InMn$_{2}$O$_{4}$ [I4$_{1}$/amd] by r²SCAN+U -> magnetic moment 0.0 μ_B/atom
Sc8IrAl2 [Immm] by DFT (r2SCAN) -> magnetic moment 0.3 μ_B/atom
Ba$_{2}$Sn$_{2}$Sr [P4/mbm] by DFT (r2SCAN) -> magnetic moment 0.1 μ_B/atom
CrInSe$_{3}$ [Pnma] by r²SCAN+rVV10 -> magnetic moment 0.0 μ_B/atom